La2Zr2O7 (Fd-3m) (-2% biaxial strain in the (001) plane) was studied in HISS, where its calculated energy band gap equals 6.38 eV.

Within r2SCAN, Ag2HgSiOTe3 (Cm) is found to have a reciprocal of the direction-averaged inverse hole effective mass of 0.385 m₀.

Within optPBE-vdW, rhombohedral AlNSeZn (R3m) is found to have a volume per atom of 16.2 Å³ per atom.

rhombohedral AlAsIn4N4 (R3m) (under uniaxial strain of +1.2% in the [0001] direction) was studied in PBEsol, where its tension-positive uniaxial stress equals 1.003 GPa.

hexagonal In2Mg2O5 (P6_3/mmc) was studied in HSE06, where its calculated energy band gap equals 2.91 eV.

BaCa2Zn11 (Immm) was studied in r2SCAN, where its lattice constant a equals 4.456 angstrom, its lattice parameter b equals 8.873 angstrom, its unit-cell edge length c equals 13.40 angstrom, its crystal density equals 5.872 g/cc, its average nearest-neighbor distance ⟨d_NN⟩ equals 2.707 angstrom and its minimum distance from Zn to its nearest neighbors equals 2.561 angstrom.

Within PBEsol, orthorhombic GeHf2O8Sn (Pmmm) is found to have an enthalpy of formation of -2.66 eV atom⁻¹.

Within r2SCAN, monoclinic Co3FeNi (P2_1/m) is found to have a mean bond length between the Ni site and its 12 nearest neighbours of 2.489 angstrom.

Within PBEsol, tetragonal O10Sr4Zr3 (I4/mmm) is found to have a strong optical absorption onset E_onset at 10 μm⁻¹ of 4.219 eV, an optical reflectance for 589 nm light of 14.32 %, an index of refraction at 589 nm of 2.218, an extinction coefficient κ (λ = 589 nm) of 0.000, an index of refraction at 193 nm of 2.271 and an extinction coefficient κ (λ = 193 nm) of 1.468.

Within SevenNet-l3i5 (machine-learned potential), Fe5CoPd4 (Cmmm) (remark: without LO-TO splitting) is found to have a highest phonon wavenumber at q = 0 (without LO–TO splitting) of 282 cm⁻¹.

cubic Be5Fe (F-43m) (under uniaxial strain of +3% in the [001] direction) was studied in PBEsol, where its net magnetization equals 0.23 μB/atom.

Within r2SCAN, La2FeCoO6 (R-3) (-2.25% uniaxial strain along [0001]) is found to have a lattice constant a of 5.526 angstrom, a unit-cell edge length c of 12.89 angstrom, a crystal density of 7.141 g/cc, an average nearest-neighbor distance ⟨d_NN⟩ of 2.030 angstrom, a minimum distance from La to its nearest neighbors of 2.438 angstrom and a longest La bond length in the first coordination shell of 2.718 angstrom.

Within rMS-RPBEl, SrPd2In (Pmma) (+2% biaxial strain in the (001) plane) is found to have a calculated energy band gap of 0.00 eV.

Within MVS, orthorhombic S4Se4TaW3 (Imm2) (-2.4% equibiaxial strain in (010)) is found to have a DOS near E_F (about ±0.4 eV) of 0.276 states/eV per atom.

C8H12Cl4N4O2V2 (P-1) (at 2 GPa) was studied in r²SCAN+D3(BJ), where its largest single-site spin moment (m_max) equals 0.730 Bohr magnetons.

Within HSE06, PtNi7 (P-6m2) (+1.2% biaxial strain in the (0001) plane) is found to have a calculated energy band gap of 0.00 eV.